| formula | symmetry | theory | result |
|---|---|---|---|
| orthorhombic NbFeB2 | Pnma, orthorhombic | DFT-PBEsol | shear modulus 189 GPa; Young modulus 464 GPa |
| monoclinic Pd2HfO5 | P2/m, monoclinic | DFT-r2SCAN | calculated minimum vertical gap between the valence and conduction bands 0.33 eV |
| tetragonal TlAlTe2 (101) | I-42d, tetragonal | DFT-r2SCAN | γ_surf 0.23 J/m^2 |
| triclinic Co8(AsPO7)(P2O7)3 | P1, triclinic | r²SCAN+U | enthalpy of formation -2.04 eV per atom |